First-principles data

Within PBEsol on HSE06 geometries, Lu on Hf's site next to Ta on Hf's site in monoclinic HfO2 [P21/c] (charge -1, spin 1/2, about C1 symmetry, nucleus: Hf with 7 O at 2.06 to 2.25 Å, 3.43 Å from the atom with the most spin) (remark: hardly checked against measurements for such a metal; the isotropic part lacks core polarization) is found to have an isotropic ¹⁷⁷Hf hyperfine coupling a of 16.9 MHz and an axial ¹⁷⁷Hf hyperfine coupling b (A∥ = a + 2b) of 0.56 MHz.